## ordered InGa₀.₅Al₀.₅O₃ (No. 187), neutral vacancy on the O sublattice (VO) (next to 3 Al), 30-atom host supercell
PBEsol results
computed largest gap near E_F: 0.812 eV
computed HOMO-LUMO gap: 0.091 eV

## B₆P (No. 166), neutral vacancy on the P sublattice (VP), 28-atom host supercell
PBE results
computed largest gap near E_F: 0.373 eV
computed HOMO-LUMO gap: 0.046 eV
experimental value: undoped B6P (rhombohedral, R-3m): band gap = 3.4 eV (298 K, indirect)

## GeTiO₄ (No. 113), Nb incorporated on the Ti sublattice (NbTi), substitution level 1/4
PBE results
computed largest gap near E_F: 1.431 eV
computed HOMO-LUMO gap: 0.000 eV

## orthorhombic perovskite ScAlO₃, Hf incorporated on the Sc sublattice (HfSc), 12.5% Hf doping
r2SCAN results
computed largest gap near E_F: 5.107 eV
computed HOMO-LUMO gap: 0.000 eV